We ran DFT-HSE06 on CoPaTe2 [P1, no. 1] and found that its calculated VBM–CBM gap is 0.97 eV.